DFT results

With r2SCAN, we obtain for Ca4SnSe2S3 in R-3m a magnetic moment of 0.00 μB per atom.
Calculations on gadolinium oxyhydride in P4/nmm with r2SCAN yield a formation energy of -2.37 eV per atom.
Calculations on Mg2HfTiO6 in R3 with HSE06 yield a theoretical least direct gap of 5.57 eV.
Calculations on CaYNi4 in F-43m (compare: mixture) with PBEsol yield a volume in PBEsol of 14.67 Å³ per atom, a formation energy in PBEsol of -0.311 eV per atom and a largest moment on an atom in PBEsol of 0.00 μB.
Calculations on Pd2PBr in P-4m2 with HSE06 yield a volume of 20.1 Å³ per atom.
With HSE06, we obtain for trigonal zirconium molybdate in P-31c a theoretical band gap of 4.49 eV.
With r²SCAN+rVV10, we obtain for RbGa5 in Pmn21 a volume of 23.8 Å³ per atom.
Calculations on a (30-34) slab of Ca6NiCu5As6 in P-62m with r2SCAN (remark: on (30−34), next to Ni) yield a barrier to splitting adsorbed CH4 in r2SCAN of 0.60 eV, a barrier to splitting gaseous CH4 in r2SCAN of 0.40 eV and a transition-state energy for splitting CH4 in r2SCAN of 0.40 eV.
With r²SCAN+rVV10, we obtain for a (001) slab of Hg2Cd2TeSe3 in P-4m2 (remark: may be polar) a surface energy of 1.24 J/m².
Calculations on a (0001) slab of YInTe2 in R-3m with r2SCAN yield a surface energy of 0.14 J/m².
Calculations on a neutral Ag monovacancy (V_Ag) in Rb2AgPbBiTe4 in P3m1 with r²SCAN+rVV10 yield a change of the net moment by a vacancy of 0.00 μB.
With r²SCAN+rVV10, we obtain for MgCdZn3Se5 in R3m a shear modulus of 22 GPa and a Young's modulus of 59 GPa.
With r2SCAN, we obtain for CuReO4 in Cmcm an energy above competing phases of 13 meV/atom.
With r2SCAN, we obtain for a (103) slab of ThNi2Si2 in I4/mmm (spin-restricted) a surface energy of 1.53 J/m².
Calculations on Zr5PtSb3 in P63/mcm with r2SCAN yield a magnetic moment of 0.00 μB per atom.
Calculations on a (2-1-12) slab of Ni6V2O9 in P-31m with r2SCAN yield a surface energy of 1.12 J/m².
With r2SCAN, we obtain for the (001) surface of LaCoAl in C2/m (no spin) a work function of 2.48 eV.
With r2SCAN, we obtain for Sc4HfN5 in I4/m a volume of 11.4 Å³ per atom.
With RPBE, we obtain for a (0001) slab of Sr3Rh2 in R-3 (remark: on (0001), nearest to Rh) a barrier to splitting gaseous N2 in RPBE of 1.15 eV, a barrier to splitting adsorbed N2 in RPBE of 2.37 eV, a transition-state energy for splitting N2 in RPBE of 1.15 eV and an energy of N2's fragments side by side in RPBE of 0.57 eV.
Calculations on DyOCl in P4/nmm (face: (0 0 1)) with r2SCAN yield a mean surface energy of the equilibrium shape of 0.39 J/m², a share of the equilibrium shape on its main form of face of 70 %, a flatness of the equilibrium shape of 4.97, an elongation of the equilibrium shape of 1, a sphericity of the equilibrium shape of 0.62 and a formation energy of a 5 nm particle of -3.388 eV per atom.
Calculations on GaSn2TaO6 in R3 with r2SCAN yield a theoretical least direct gap of 2.68 eV.
Calculations on NpNbC2 in R-3m with r2SCAN yield a magnetic moment of 0.00 μB per atom.
With r²SCAN+rVV10, we obtain for a (001) slab of Ta2WMo2O14 in C2/m a semilocal ionisation energy of 8.89 eV and a semilocal electron affinity of 6.46 eV.
With LDA, we obtain for NiIrPt in P-3m1 a formation energy of -0.01 eV per atom.